{"compound": "TeSe2", "space_group": "R-3m", "system": "Sb on Te's site, in the growth that favours it most", "method": "r2SCAN+rVV10 with HSE06 band edges", "remark": "further charges may be stable", "formation energy ΔEf with the Fermi level at the center of the bandgap [eV]": 0.21}
{"compound": "CuPt-ordered GaAs0.5P0.5", "system": "C replacing As, in the growth that favours it most", "method": "r2SCAN with HSE06 band edges", "formation energy at the VBM for charge state 0 [eV]": 2.03, "formation energy at the VBM for charge state -1 [eV]": 2.07}
{"compound": "RhPtIn4 (100) surface", "space_group": "P4/mmm, no. 123", "system": "terminated by RhIn2 over PtIn2 and, on the other side, terminated by PtIn2 over RhIn2", "method": "r²SCAN", "average surface energy of the two slab faces [J/m²]": 1.00, "mean surface stress (fxx + fyy)/2 (tension positive) [N/m]": 1.0}
{"compound": "Sr2Bi2O7", "space_group": "Imma, no. 74", "system": "Bi interstitial", "method": "DD-RSH-CAM", "(5+/2+) thermodynamic transition level above the valence band edge [eV]": 1.69, "(5+/2+) thermodynamic transition level below the conduction band edge [eV]": 0.96}
{"compound": "Na4HgP2", "space_group": "R-3m, no. 166", "system": "C replacing P", "method": "r2SCAN+rVV10 with HSE06 band edges", "(0/-) thermodynamic transition level above the valence band edge [eV]": 1.14, "(0/-) thermodynamic transition level below the conduction band edge [eV]": 0.44}
{"compound": "ordered Zr0.5Ti0.5O2", "space_group": "P2/c, no. 13", "system": "Cl replacing O, site 4g at 0.24 0.08 0.59, in the growth that favours it most", "method": "r2SCAN with HSE06 band edges", "remark": "further charges may be stable", "formation energy at the VBM for charge state +1 [eV]": -1.31, "formation energy at the VBM for charge state 0 [eV]": 2.77}
{"compound": "Cs2LiVO4 (110) surface", "space_group": "Cmc21, no. 36", "system": "terminated by Cs over O and O, from the bulk band edges", "method": "r²SCAN", "IP [eV]": 5.00}
{"compound": "TbSF", "space_group": "P4/nmm", "system": "interstitial H, in the growth that favours it most", "method": "r2SCAN with HSE06 band edges", "formation energy at the VBM for charge state +1 [eV]": 0.25, "formation energy at the VBM for charge state 0 [eV]": 2.40, "formation energy at the VBM for charge state -1 [eV]": 4.95}